Relaxed structures from a DFT study of an adlayer of CH3 on Ir(100)

They can include metastable forms and reference structures, such as a clean host or a free molecule. Learned potentials proposed many of the starting structures, and made any amorphous part.

A slab (C6H18Ir80), relaxed in rev-vdW-DF2 with the first 48 atoms held:
104
Lattice="10.9144 0 0 0 10.9144 0 0 0 25" pbc="T T F"
Ir 0 0 6
Ir 2.729 0 6
Ir 5.457 0 6
Ir 8.186 0 6
Ir 0 2.729 6
Ir 2.729 2.729 6
Ir 5.457 2.729 6
Ir 8.186 2.729 6
Ir 0 5.457 6
Ir 2.729 5.457 6
Ir 5.457 5.457 6
Ir 8.186 5.457 6
Ir 0 8.186 6
Ir 2.729 8.186 6
Ir 5.457 8.186 6
Ir 8.186 8.186 6
Ir 1.364 1.364 7.929
Ir 4.093 1.364 7.929
Ir 6.822 1.364 7.929
Ir 9.55 1.364 7.929
Ir 1.364 4.093 7.929
Ir 4.093 4.093 7.929
Ir 6.822 4.093 7.929
Ir 9.55 4.093 7.929
Ir 1.364 6.822 7.929
Ir 4.093 6.822 7.929
Ir 6.822 6.822 7.929
Ir 9.55 6.822 7.929
Ir 1.364 9.55 7.929
Ir 4.093 9.55 7.929
Ir 6.822 9.55 7.929
Ir 9.55 9.55 7.929
Ir 0 0 9.859
Ir 2.729 0 9.859
Ir 5.457 0 9.859
Ir 8.186 0 9.859
Ir 0 2.729 9.859
Ir 2.729 2.729 9.859
Ir 5.457 2.729 9.859
Ir 8.186 2.729 9.859
Ir 0 5.457 9.859
Ir 2.729 5.457 9.859
Ir 5.457 5.457 9.859
Ir 8.186 5.457 9.859
Ir 0 8.186 9.859
Ir 2.729 8.186 9.859
Ir 5.457 8.186 9.859
Ir 8.186 8.186 9.859
Ir 1.364 1.364 11.833
Ir 4.091 1.367 11.834
Ir 6.818 1.362 11.816
Ir 9.556 1.36 11.817
Ir 1.363 4.094 11.833
Ir 4.091 4.091 11.834
Ir 6.818 4.096 11.816
Ir 9.555 4.098 11.817
Ir 1.366 6.824 11.834
Ir 4.094 6.821 11.833
Ir 6.816 6.817 11.817
Ir 9.553 6.819 11.816
Ir 1.367 9.548 11.834
Ir 4.094 9.551 11.833
Ir 6.816 9.555 11.817
Ir 9.553 9.553 11.816
Ir 2.729 0 13.621
Ir 8.186 0 13.628
Ir 5.479 2.728 13.626
Ir 8.187 2.729 13.629
Ir 10.894 2.729 13.625
Ir 2.729 5.457 13.622
Ir 8.186 5.457 13.629
Ir 5.478 8.186 13.625
Ir 8.185 8.186 13.629
Ir 10.892 8.186 13.626
Ir 5.465 0.002 13.708
Ir 2.727 2.729 13.709
Ir 5.465 5.455 13.708
Ir 10.907 5.46 13.708
Ir 2.73 8.186 13.709
Ir 10.907 10.913 13.708
C 5.463 0.004 15.82
C 2.739 2.723 15.819
C 5.462 5.447 15.819
C 10.911 5.468 15.82
C 2.718 8.191 15.819
C 10.909 10.913 15.82
H 4.494 0.371 16.187
H 6.267 0.66 16.18
H 10.742 1.024 16.18
H 2.277 1.796 16.187
H 3.777 2.783 16.177
H 2.171 3.586 16.192
H 10.636 4.467 16.184
H 6.193 4.71 16.179
H 4.46 5.181 16.184
H 0.998 5.736 16.184
H 10.178 6.204 16.179
H 5.737 6.448 16.183
H 3.277 7.323 16.192
H 1.679 8.142 16.177
H 3.189 9.114 16.187
H 5.634 9.894 16.181
H 10.101 10.26 16.18
H 0.961 10.541 16.187

A slab (C8H24Ir80), relaxed in rev-vdW-DF2 with the first 48 atoms held:
112
Lattice="10.9144 0 0 0 10.9144 0 0 0 25" pbc="T T F"
Ir 0 0 6
Ir 2.729 0 6
Ir 5.457 0 6
Ir 8.186 0 6
Ir 0 2.729 6
Ir 2.729 2.729 6
Ir 5.457 2.729 6
Ir 8.186 2.729 6
Ir 0 5.457 6
Ir 2.729 5.457 6
Ir 5.457 5.457 6
Ir 8.186 5.457 6
Ir 0 8.186 6
Ir 2.729 8.186 6
Ir 5.457 8.186 6
Ir 8.186 8.186 6
Ir 1.364 1.364 7.929
Ir 4.093 1.364 7.929
Ir 6.822 1.364 7.929
Ir 9.55 1.364 7.929
Ir 1.364 4.093 7.929
Ir 4.093 4.093 7.929
Ir 6.822 4.093 7.929
Ir 9.55 4.093 7.929
Ir 1.364 6.822 7.929
Ir 4.093 6.822 7.929
Ir 6.822 6.822 7.929
Ir 9.55 6.822 7.929
Ir 1.364 9.55 7.929
Ir 4.093 9.55 7.929
Ir 6.822 9.55 7.929
Ir 9.55 9.55 7.929
Ir 0 0 9.859
Ir 2.729 0 9.859
Ir 5.457 0 9.859
Ir 8.186 0 9.859
Ir 0 2.729 9.859
Ir 2.729 2.729 9.859
Ir 5.457 2.729 9.859
Ir 8.186 2.729 9.859
Ir 0 5.457 9.859
Ir 2.729 5.457 9.859
Ir 5.457 5.457 9.859
Ir 8.186 5.457 9.859
Ir 0 8.186 9.859
Ir 2.729 8.186 9.859
Ir 5.457 8.186 9.859
Ir 8.186 8.186 9.859
Ir 1.364 1.365 11.825
Ir 4.095 1.366 11.825
Ir 6.823 1.363 11.825
Ir 9.548 1.362 11.825
Ir 1.362 4.091 11.825
Ir 4.094 4.092 11.825
Ir 6.824 4.095 11.825
Ir 9.549 4.094 11.825
Ir 1.365 6.82 11.825
Ir 4.091 6.819 11.825
Ir 6.821 6.822 11.825
Ir 9.552 6.823 11.825
Ir 6.82 9.548 11.825
Ir 9.551 9.549 11.825
Ir 1.367 9.552 11.825
Ir 4.092 9.551 11.825
Ir 0 0 13.618
Ir 5.457 0 13.618
Ir 2.729 2.728 13.618
Ir 8.186 2.728 13.618
Ir 0 5.457 13.618
Ir 5.457 5.457 13.618
Ir 2.729 8.185 13.618
Ir 8.186 8.185 13.618
Ir 2.729 0 13.706
Ir 8.186 -0.001 13.706
Ir 0 2.728 13.706
Ir 5.458 2.729 13.706
Ir 2.729 5.456 13.706
Ir 8.186 5.457 13.706
Ir 0.001 8.186 13.706
Ir 5.457 8.185 13.706
C 8.195 0.027 15.815
C 0.027 2.736 15.815
C 5.43 2.72 15.815
C 8.178 5.43 15.815
C 2.738 5.484 15.815
C 5.484 8.193 15.815
C 10.887 8.177 15.815
C 2.721 10.887 15.815
H 1.767 0.375 16.186
H 3.55 0.586 16.197
H 8.072 1.062 16.169
H 5.829 1.764 16.185
H 10.329 1.908 16.197
H 1.062 2.616 16.168
H 4.396 2.843 16.169
H 6.046 3.546 16.198
H 10.54 3.69 16.186
H 8.299 4.395 16.168
H 1.912 4.868 16.198
H 3.694 5.086 16.185
H 7.224 5.832 16.186
H 9.007 6.043 16.197
H 2.614 6.519 16.169
H 0.372 7.222 16.185
H 4.87 7.366 16.197
H 6.519 8.072 16.168
H 9.852 8.299 16.169
H 0.588 9.004 16.198
H 5.083 9.148 16.186
H 2.841 9.852 16.168
H 7.369 10.326 16.198
H 9.151 10.543 16.185

A slab (C8H24Ir80), relaxed in rev-vdW-DF2 with the first 48 atoms held:
112
Lattice="10.9144 0 0 0 10.9144 0 0 0 25" pbc="T T F"
Ir 0 0 6
Ir 2.729 0 6
Ir 5.457 0 6
Ir 8.186 0 6
Ir 0 2.729 6
Ir 2.729 2.729 6
Ir 5.457 2.729 6
Ir 8.186 2.729 6
Ir 0 5.457 6
Ir 2.729 5.457 6
Ir 5.457 5.457 6
Ir 8.186 5.457 6
Ir 0 8.186 6
Ir 2.729 8.186 6
Ir 5.457 8.186 6
Ir 8.186 8.186 6
Ir 1.364 1.364 7.929
Ir 4.093 1.364 7.929
Ir 6.822 1.364 7.929
Ir 9.55 1.364 7.929
Ir 1.364 4.093 7.929
Ir 4.093 4.093 7.929
Ir 6.822 4.093 7.929
Ir 9.55 4.093 7.929
Ir 1.364 6.822 7.929
Ir 4.093 6.822 7.929
Ir 6.822 6.822 7.929
Ir 9.55 6.822 7.929
Ir 1.364 9.55 7.929
Ir 4.093 9.55 7.929
Ir 6.822 9.55 7.929
Ir 9.55 9.55 7.929
Ir 0 0 9.859
Ir 2.729 0 9.859
Ir 5.457 0 9.859
Ir 8.186 0 9.859
Ir 0 2.729 9.859
Ir 2.729 2.729 9.859
Ir 5.457 2.729 9.859
Ir 8.186 2.729 9.859
Ir 0 5.457 9.859
Ir 2.729 5.457 9.859
Ir 5.457 5.457 9.859
Ir 8.186 5.457 9.859
Ir 0 8.186 9.859
Ir 2.729 8.186 9.859
Ir 5.457 8.186 9.859
Ir 8.186 8.186 9.859
Ir 1.362 1.362 11.825
Ir 4.093 1.364 11.825
Ir 6.824 1.367 11.825
Ir 9.55 1.365 11.825
Ir 1.365 4.093 11.825
Ir 4.091 4.09 11.826
Ir 6.821 4.093 11.825
Ir 9.552 4.095 11.825
Ir 1.367 6.824 11.825
Ir 4.093 6.822 11.825
Ir 6.819 6.819 11.825
Ir 9.551 6.821 11.825
Ir 6.822 9.55 11.825
Ir 9.548 9.548 11.825
Ir 1.364 9.55 11.825
Ir 4.095 9.552 11.825
Ir 2.729 0 13.619
Ir 8.186 0 13.618
Ir 0 2.729 13.619
Ir 5.457 2.728 13.619
Ir 2.729 5.457 13.619
Ir 8.186 5.457 13.619
Ir 0 8.186 13.619
Ir 5.457 8.185 13.618
Ir 0 0 13.706
Ir 5.458 0 13.706
Ir 2.728 2.728 13.706
Ir 8.186 2.729 13.706
Ir 0.001 5.457 13.706
Ir 5.457 5.457 13.706
Ir 2.729 8.187 13.706
Ir 8.185 8.185 13.706
C 0.024 0.018 15.816
C 8.165 2.703 15.816
C 2.745 2.754 15.816
C 10.891 5.441 15.816
C 5.482 5.474 15.816
C 2.711 8.166 15.816
C 8.2 8.21 15.816
C 5.44 10.891 15.816
H 4.424 0.196 16.176
H 6.135 0.735 16.201
H 10.614 1.004 16.18
H 8.37 1.683 16.173
H 1.971 2.076 16.201
H 3.731 2.428 16.18
H 7.177 3.022 16.179
H 8.935 3.386 16.203
H 2.546 3.775 16.172
H 0.305 4.457 16.18
H 4.807 4.697 16.201
H 6.504 5.278 16.173
H 9.87 5.638 16.173
H 0.653 6.217 16.201
H 5.152 6.458 16.18
H 2.917 7.147 16.175
H 7.424 7.533 16.2
H 9.184 7.883 16.181
H 1.723 8.486 16.179
H 3.481 8.85 16.201
H 8.002 9.231 16.172
H 5.745 9.898 16.176
H 10.259 10.158 16.201
H 1.045 10.731 16.173

A slab (C8H24Ir80), relaxed in rev-vdW-DF2 with the first 48 atoms held:
112
Lattice="10.9144 0 0 0 10.9144 0 0 0 25" pbc="T T F"
Ir 0 0 6
Ir 2.729 0 6
Ir 5.457 0 6
Ir 8.186 0 6
Ir 0 2.729 6
Ir 2.729 2.729 6
Ir 5.457 2.729 6
Ir 8.186 2.729 6
Ir 0 5.457 6
Ir 2.729 5.457 6
Ir 5.457 5.457 6
Ir 8.186 5.457 6
Ir 0 8.186 6
Ir 2.729 8.186 6
Ir 5.457 8.186 6
Ir 8.186 8.186 6
Ir 1.364 1.364 7.929
Ir 4.093 1.364 7.929
Ir 6.822 1.364 7.929
Ir 9.55 1.364 7.929
Ir 1.364 4.093 7.929
Ir 4.093 4.093 7.929
Ir 6.822 4.093 7.929
Ir 9.55 4.093 7.929
Ir 1.364 6.822 7.929
Ir 4.093 6.822 7.929
Ir 6.822 6.822 7.929
Ir 9.55 6.822 7.929
Ir 1.364 9.55 7.929
Ir 4.093 9.55 7.929
Ir 6.822 9.55 7.929
Ir 9.55 9.55 7.929
Ir 0 0 9.859
Ir 2.729 0 9.859
Ir 5.457 0 9.859
Ir 8.186 0 9.859
Ir 0 2.729 9.859
Ir 2.729 2.729 9.859
Ir 5.457 2.729 9.859
Ir 8.186 2.729 9.859
Ir 0 5.457 9.859
Ir 2.729 5.457 9.859
Ir 5.457 5.457 9.859
Ir 8.186 5.457 9.859
Ir 0 8.186 9.859
Ir 2.729 8.186 9.859
Ir 5.457 8.186 9.859
Ir 8.186 8.186 9.859
Ir 1.364 1.364 11.825
Ir 4.095 1.367 11.825
Ir 6.821 1.364 11.825
Ir 9.548 1.362 11.825
Ir 1.362 4.091 11.825
Ir 4.093 4.093 11.825
Ir 6.824 4.095 11.825
Ir 9.55 4.093 11.825
Ir 1.364 6.822 11.825
Ir 4.09 6.819 11.825
Ir 6.821 6.822 11.825
Ir 9.552 6.824 11.825
Ir 6.819 9.548 11.825
Ir 1.367 9.552 11.825
Ir 4.093 9.55 11.825
Ir 9.55 9.55 11.825
Ir 0 0 13.618
Ir 5.457 0 13.619
Ir 2.729 2.729 13.618
Ir 8.186 2.729 13.619
Ir 0 5.457 13.619
Ir 5.457 5.457 13.619
Ir 2.728 8.186 13.619
Ir 8.186 8.186 13.619
Ir 2.729 0 13.706
Ir 8.185 0 13.706
Ir -0.001 2.728 13.706
Ir 5.457 2.729 13.706
Ir 2.728 5.457 13.706
Ir 8.186 5.457 13.706
Ir 0 8.186 13.706
Ir 5.457 8.185 13.706
C 8.207 0.021 15.816
C 0.021 2.747 15.816
C 5.435 2.71 15.816
C 8.167 5.435 15.816
C 2.749 5.478 15.816
C 5.477 8.208 15.816
C 10.893 8.165 15.816
C 2.709 10.894 15.816
H 1.703 0.24 16.176
H 3.434 0.71 16.201
H 7.941 1.025 16.176
H 5.699 1.705 16.177
H 10.212 2.014 16.201
H 1.028 2.489 16.175
H 4.429 2.973 16.175
H 6.162 3.439 16.201
H 10.667 3.75 16.177
H 8.423 4.428 16.175
H 2.029 4.742 16.202
H 3.757 5.225 16.176
H 7.163 5.705 16.177
H 8.9 6.158 16.202
H 2.476 6.48 16.177
H 0.238 7.159 16.176
H 4.742 7.487 16.202
H 6.48 7.937 16.177
H 9.888 8.431 16.176
H 0.708 8.891 16.202
H 5.222 9.216 16.175
H 2.974 9.889 16.176
H 7.481 10.205 16.202
H 9.213 10.675 16.176

A slab (C8H24Ir80), relaxed in rev-vdW-DF2 with the first 48 atoms held:
112
Lattice="10.9144 0 0 0 10.9144 0 0 0 25" pbc="T T F"
Ir 0 0 6
Ir 2.729 0 6
Ir 5.457 0 6
Ir 8.186 0 6
Ir 0 2.729 6
Ir 2.729 2.729 6
Ir 5.457 2.729 6
Ir 8.186 2.729 6
Ir 0 5.457 6
Ir 2.729 5.457 6
Ir 5.457 5.457 6
Ir 8.186 5.457 6
Ir 0 8.186 6
Ir 2.729 8.186 6
Ir 5.457 8.186 6
Ir 8.186 8.186 6
Ir 1.364 1.364 7.929
Ir 4.093 1.364 7.929
Ir 6.822 1.364 7.929
Ir 9.55 1.364 7.929
Ir 1.364 4.093 7.929
Ir 4.093 4.093 7.929
Ir 6.822 4.093 7.929
Ir 9.55 4.093 7.929
Ir 1.364 6.822 7.929
Ir 4.093 6.822 7.929
Ir 6.822 6.822 7.929
Ir 9.55 6.822 7.929
Ir 1.364 9.55 7.929
Ir 4.093 9.55 7.929
Ir 6.822 9.55 7.929
Ir 9.55 9.55 7.929
Ir 0 0 9.859
Ir 2.729 0 9.859
Ir 5.457 0 9.859
Ir 8.186 0 9.859
Ir 0 2.729 9.859
Ir 2.729 2.729 9.859
Ir 5.457 2.729 9.859
Ir 8.186 2.729 9.859
Ir 0 5.457 9.859
Ir 2.729 5.457 9.859
Ir 5.457 5.457 9.859
Ir 8.186 5.457 9.859
Ir 0 8.186 9.859
Ir 2.729 8.186 9.859
Ir 5.457 8.186 9.859
Ir 8.186 8.186 9.859
Ir 1.368 1.369 11.819
Ir 4.098 1.362 11.816
Ir 6.816 1.36 11.824
Ir 9.545 1.363 11.816
Ir 1.367 4.089 11.819
Ir 4.099 4.096 11.816
Ir 6.817 4.096 11.824
Ir 9.544 4.093 11.816
Ir 1.352 6.813 11.827
Ir 4.086 6.827 11.821
Ir 6.828 6.828 11.828
Ir 9.559 6.829 11.846
Ir 4.086 9.545 11.821
Ir 6.827 9.544 11.829
Ir 9.559 9.544 11.847
Ir 1.353 9.558 11.827
Ir 2.737 0.009 13.612
Ir 8.184 0.004 13.619
Ir 5.45 2.728 13.61
Ir 10.909 2.729 13.602
Ir 2.735 5.448 13.612
Ir 8.183 5.455 13.618
Ir 5.455 8.185 13.624
Ir 0.001 0.036 13.701
Ir 2.731 2.729 13.7
Ir 8.168 2.729 13.702
Ir 10.912 5.421 13.702
Ir 5.455 5.461 13.708
Ir 0.024 8.185 13.709
Ir 2.776 8.185 13.711
Ir 8.191 8.187 13.714
Ir 5.456 10.909 13.708
C 1.23 8.181 15.442
H 2.45 8.192 15.486
C 0.002 0.316 15.795
C 2.708 2.728 15.809
C 8.003 2.745 15.805
C 10.881 5.145 15.796
C 5.471 5.466 15.818
C 8.13 8.194 15.824
C 5.485 10.896 15.818
H 1.051 7.272 16.023
H 1.04 9.083 16.03
H 10.566 1.319 16.074
H 6.957 2.601 16.111
H 10.481 4.16 16.074
H 1.028 0.198 16.176
H 5.173 0.966 16.195
H 3.165 1.8 16.181
H 8.609 1.929 16.225
H 1.672 2.788 16.169
H 3.273 3.593 16.185
H 8.355 3.712 16.194
H 5.339 4.438 16.188
H 0.994 5.221 16.184
H 6.431 5.859 16.18
H 10.247 5.923 16.247
H 4.651 6.098 16.189
H 8.62 7.289 16.212
H 7.084 8.214 16.164
H 8.651 9.083 16.208
H 4.796 10.124 16.189
H 6.504 10.681 16.172
H 10.251 10.483 16.254

A slab (C10H30Ir80), relaxed in rev-vdW-DF2 with the first 48 atoms held:
120
Lattice="10.9144 0 0 0 10.9144 0 0 0 25" pbc="T T F"
Ir 0 0 6
Ir 2.729 0 6
Ir 5.457 0 6
Ir 8.186 0 6
Ir 0 2.729 6
Ir 2.729 2.729 6
Ir 5.457 2.729 6
Ir 8.186 2.729 6
Ir 0 5.457 6
Ir 2.729 5.457 6
Ir 5.457 5.457 6
Ir 8.186 5.457 6
Ir 0 8.186 6
Ir 2.729 8.186 6
Ir 5.457 8.186 6
Ir 8.186 8.186 6
Ir 1.364 1.364 7.929
Ir 4.093 1.364 7.929
Ir 6.822 1.364 7.929
Ir 9.55 1.364 7.929
Ir 1.364 4.093 7.929
Ir 4.093 4.093 7.929
Ir 6.822 4.093 7.929
Ir 9.55 4.093 7.929
Ir 1.364 6.822 7.929
Ir 4.093 6.822 7.929
Ir 6.822 6.822 7.929
Ir 9.55 6.822 7.929
Ir 1.364 9.55 7.929
Ir 4.093 9.55 7.929
Ir 6.822 9.55 7.929
Ir 9.55 9.55 7.929
Ir 0 0 9.859
Ir 2.729 0 9.859
Ir 5.457 0 9.859
Ir 8.186 0 9.859
Ir 0 2.729 9.859
Ir 2.729 2.729 9.859
Ir 5.457 2.729 9.859
Ir 8.186 2.729 9.859
Ir 0 5.457 9.859
Ir 2.729 5.457 9.859
Ir 5.457 5.457 9.859
Ir 8.186 5.457 9.859
Ir 0 8.186 9.859
Ir 2.729 8.186 9.859
Ir 5.457 8.186 9.859
Ir 8.186 8.186 9.859
Ir 1.36 1.364 11.821
Ir 4.092 1.358 11.798
Ir 6.824 1.368 11.802
Ir 9.562 1.376 11.831
Ir 1.369 4.086 11.81
Ir 4.101 4.085 11.803
Ir 6.827 4.103 11.843
Ir 9.53 4.103 11.841
Ir 1.357 6.826 11.835
Ir 4.093 6.823 11.808
Ir 6.832 6.816 11.842
Ir 6.824 9.548 11.809
Ir 4.086 9.553 11.806
Ir 9.542 6.824 11.866
Ir 1.351 9.538 11.85
Ir 9.566 9.537 11.853
Ir 2.73 0.001 13.601
Ir 8.179 0.009 13.6
Ir 5.455 2.723 13.595
Ir 2.728 5.452 13.595
Ir 5.457 8.19 13.596
Ir 0.007 0.014 13.718
Ir 5.441 0.012 13.694
Ir 0.005 2.703 13.662
Ir 2.768 2.71 13.695
Ir 8.162 2.694 13.702
Ir 0.01 5.425 13.667
Ir 5.413 5.449 13.692
Ir 8.159 5.474 13.739
Ir 0.024 8.136 13.742
Ir 2.77 8.193 13.695
Ir 8.161 8.234 13.703
H 0.273 3.209 15.519
C 0.14 4.359 15.482
C 7.899 8.752 15.74
C 5.296 0.092 15.794
C 10.904 0.142 15.825
C 8.088 2.329 15.782
C 2.937 2.59 15.795
C 4.973 5.376 15.758
C 8.05 5.634 15.834
C 0.186 7.739 15.81
C 3.207 8.293 15.762
H 7.941 9.838 15.927
H 8.128 1.258 16.029
H 1.054 4.682 15.998
H 3.904 5.221 15.969
H 0.989 7.037 16.044
H 4.263 8.516 15.974
H 4.243 0.08 16.106
H 3.978 2.419 16.097
H 10.163 4.538 16.09
H 7.273 6.335 16.138
H 6.915 8.398 16.084
H 5.766 1.014 16.163
H 10.73 1.169 16.17
H 2.319 1.76 16.167
H 7.148 2.738 16.181
H 5.538 4.545 16.204
H 9.008 5.994 16.221
H 5.279 6.328 16.214
H 2.956 7.328 16.22
H 10.161 7.319 16.178
H 2.591 9.089 16.204
H 5.809 10.145 16.237
H 10.107 10.414 16.22
H 0.963 10.715 16.209
H 8.94 2.827 16.264
H 2.596 3.528 16.251
H 7.828 4.651 16.257
H 8.686 8.269 16.327
H 0.382 8.693 16.31

A slab (C10H30Ir80), relaxed in rev-vdW-DF2 with the first 48 atoms held:
120
Lattice="10.9144 0 0 0 10.9144 0 0 0 25" pbc="T T F"
Ir 0 0 6
Ir 2.729 0 6
Ir 5.457 0 6
Ir 8.186 0 6
Ir 0 2.729 6
Ir 2.729 2.729 6
Ir 5.457 2.729 6
Ir 8.186 2.729 6
Ir 0 5.457 6
Ir 2.729 5.457 6
Ir 5.457 5.457 6
Ir 8.186 5.457 6
Ir 0 8.186 6
Ir 2.729 8.186 6
Ir 5.457 8.186 6
Ir 8.186 8.186 6
Ir 1.364 1.364 7.929
Ir 4.093 1.364 7.929
Ir 6.822 1.364 7.929
Ir 9.55 1.364 7.929
Ir 1.364 4.093 7.929
Ir 4.093 4.093 7.929
Ir 6.822 4.093 7.929
Ir 9.55 4.093 7.929
Ir 1.364 6.822 7.929
Ir 4.093 6.822 7.929
Ir 6.822 6.822 7.929
Ir 9.55 6.822 7.929
Ir 1.364 9.55 7.929
Ir 4.093 9.55 7.929
Ir 6.822 9.55 7.929
Ir 9.55 9.55 7.929
Ir 0 0 9.859
Ir 2.729 0 9.859
Ir 5.457 0 9.859
Ir 8.186 0 9.859
Ir 0 2.729 9.859
Ir 2.729 2.729 9.859
Ir 5.457 2.729 9.859
Ir 8.186 2.729 9.859
Ir 0 5.457 9.859
Ir 2.729 5.457 9.859
Ir 5.457 5.457 9.859
Ir 8.186 5.457 9.859
Ir 0 8.186 9.859
Ir 2.729 8.186 9.859
Ir 5.457 8.186 9.859
Ir 8.186 8.186 9.859
Ir 1.351 1.352 11.85
Ir 4.086 1.367 11.806
Ir 6.824 1.362 11.809
Ir 1.359 4.093 11.821
Ir 4.091 4.087 11.798
Ir 6.824 4.097 11.802
Ir 9.561 4.105 11.831
Ir 1.369 6.815 11.81
Ir 4.101 6.814 11.803
Ir 6.827 6.832 11.843
Ir 9.53 6.832 11.841
Ir 6.832 9.545 11.842
Ir 1.357 9.555 11.835
Ir 4.093 9.551 11.807
Ir 9.566 1.351 11.853
Ir 9.542 9.553 11.866
Ir 5.457 0.005 13.595
Ir 2.73 2.73 13.601
Ir 8.179 2.739 13.6
Ir 5.455 5.451 13.595
Ir 2.728 8.181 13.595
Ir 2.77 0.008 13.695
Ir 8.16 0.049 13.703
Ir 0.007 2.743 13.718
Ir 5.44 2.741 13.694
Ir 0.004 5.432 13.661
Ir 2.768 5.439 13.695
Ir 8.162 5.424 13.703
Ir 0.01 8.153 13.667
Ir 5.414 8.177 13.692
Ir 8.159 8.204 13.74
Ir 0.024 10.865 13.742
H 0.269 5.944 15.523
C 0.14 7.093 15.485
C 7.9 0.58 15.737
C 3.207 0.108 15.761
C 5.294 2.817 15.794
C 10.904 2.873 15.825
C 8.092 5.067 15.783
C 2.936 5.321 15.796
C 4.972 8.107 15.757
C 8.048 8.371 15.834
C 0.186 10.47 15.81
H 7.92 1.668 15.917
H 4.264 0.323 15.973
H 8.142 3.997 16.034
H 1.055 7.416 16
H 3.903 7.954 15.968
H 0.985 9.762 16.045
H 6.925 0.21 16.088
H 4.24 2.838 16.105
H 3.974 5.139 16.098
H 10.165 7.277 16.092
H 7.272 9.074 16.136
H 2.597 0.909 16.203
H 5.776 1.936 16.235
H 10.108 2.231 16.221
H 0.963 2.533 16.209
H 5.794 3.721 16.167
H 10.73 3.901 16.168
H 2.307 4.499 16.169
H 7.149 5.47 16.182
H 2.606 6.264 16.25
H 5.535 7.276 16.204
H 9.007 8.732 16.22
H 5.279 9.058 16.213
H 2.948 10.06 16.222
H 10.159 10.057 16.18
H 8.699 0.117 16.324
H 0.391 0.508 16.309
H 8.94 5.573 16.263
H 7.825 7.389 16.259

A slab (C10H30Ir80), relaxed in rev-vdW-DF2 with the first 48 atoms held:
120
Lattice="10.9144 0 0 0 10.9144 0 0 0 25" pbc="T T F"
Ir 0 0 6
Ir 2.729 0 6
Ir 5.457 0 6
Ir 8.186 0 6
Ir 0 2.729 6
Ir 2.729 2.729 6
Ir 5.457 2.729 6
Ir 8.186 2.729 6
Ir 0 5.457 6
Ir 2.729 5.457 6
Ir 5.457 5.457 6
Ir 8.186 5.457 6
Ir 0 8.186 6
Ir 2.729 8.186 6
Ir 5.457 8.186 6
Ir 8.186 8.186 6
Ir 1.364 1.364 7.929
Ir 4.093 1.364 7.929
Ir 6.822 1.364 7.929
Ir 9.55 1.364 7.929
Ir 1.364 4.093 7.929
Ir 4.093 4.093 7.929
Ir 6.822 4.093 7.929
Ir 9.55 4.093 7.929
Ir 1.364 6.822 7.929
Ir 4.093 6.822 7.929
Ir 6.822 6.822 7.929
Ir 9.55 6.822 7.929
Ir 1.364 9.55 7.929
Ir 4.093 9.55 7.929
Ir 6.822 9.55 7.929
Ir 9.55 9.55 7.929
Ir 0 0 9.859
Ir 2.729 0 9.859
Ir 5.457 0 9.859
Ir 8.186 0 9.859
Ir 0 2.729 9.859
Ir 2.729 2.729 9.859
Ir 5.457 2.729 9.859
Ir 8.186 2.729 9.859
Ir 0 5.457 9.859
Ir 2.729 5.457 9.859
Ir 5.457 5.457 9.859
Ir 8.186 5.457 9.859
Ir 0 8.186 9.859
Ir 2.729 8.186 9.859
Ir 5.457 8.186 9.859
Ir 8.186 8.186 9.859
Ir 1.355 1.352 11.847
Ir 4.088 1.371 11.805
Ir 6.823 1.365 11.809
Ir 1.364 4.085 11.805
Ir 4.093 4.093 11.8
Ir 6.821 4.101 11.805
Ir 9.55 4.093 11.812
Ir 1.363 6.82 11.809
Ir 4.098 6.815 11.805
Ir 6.831 6.834 11.847
Ir 6.834 9.545 11.847
Ir 1.352 9.555 11.847
Ir 4.093 9.55 11.811
Ir 9.565 1.348 11.851
Ir 9.536 6.838 11.851
Ir 9.55 9.55 11.882
Ir 5.457 0.006 13.597
Ir 2.731 2.733 13.598
Ir 8.18 2.745 13.6
Ir 0.006 5.441 13.6
Ir 5.455 5.453 13.598
Ir 2.729 8.179 13.598
Ir 2.773 0.011 13.694
Ir 8.158 0.053 13.702
Ir 5.439 2.748 13.694
Ir 0.009 2.756 13.704
Ir 2.746 5.438 13.694
Ir 8.177 5.43 13.704
Ir 0.028 8.132 13.702
Ir 5.413 8.174 13.694
Ir 8.162 8.208 13.748
Ir 0.024 10.893 13.748
C 7.877 0.624 15.724
C 0.306 7.563 15.725
C 3.228 0.111 15.758
C 5.3 2.86 15.794
C 0.019 3.053 15.794
C 8.167 5.133 15.794
C 2.885 5.323 15.794
C 4.957 8.072 15.758
C 8.038 8.433 15.834
C 0.149 10.668 15.834
H 7.873 1.716 15.886
H 0.299 6.471 15.888
H 4.285 0.332 15.965
H 3.901 7.848 15.965
H 6.908 0.24 16.077
H 4.248 2.926 16.105
H 8.229 4.071 16.069
H 10.871 4.115 16.069
H 3.937 5.274 16.106
H 1.279 7.938 16.076
H 7.171 9.025 16.124
H 1.012 10.069 16.123
H 2.616 0.908 16.205
H 5.748 1.966 16.244
H 10.075 2.525 16.231
H 0.955 2.643 16.201
H 5.835 3.748 16.157
H 2.365 4.424 16.154
H 7.231 5.544 16.201
H 9.027 5.66 16.231
H 2.421 6.208 16.245
H 5.572 7.277 16.205
H 8.933 8.947 16.194
H 5.202 9.04 16.217
H 2.979 10.059 16.217
H 10.166 10.162 16.195
H 8.683 0.192 16.323
H 0.219 0.744 16.291
H 7.977 7.442 16.292
H 10.419 8.004 16.324
